First-principles data

- initially bare Al(111), then modified (added H: 3.6 per nm²), recoil ejection of AlH from the surface, kick along the outward normal to the group AlH as a whole, which has 6 Al-Al bonds to the surface and whose Al lies 1.61 Å below the highest atom, 0.83 nm² cell at 0 K, one trajectory after a recoil of 3.645 eV: r²SCAN molecular dynamics E$_{kin}$,⊥(AlH) at t = 114.55 fs 0.32 eV